Cr_W–H_ad complex in free-standing monolayer 2H-WSe2; HSE06 hybrid DFT (remark: the same atoms are lower as another defect; not checked against measurements); E_b for neutral defects (isolated defects minus complex): 1.24 eV
O on S's site beside a vacancy of S across the layer in free-standing monolayer 2H-MoS2; HSE06 hybrid DFT (remark: not checked against measurements); E_b for neutral defects (isolated defects minus complex): 0.08 eV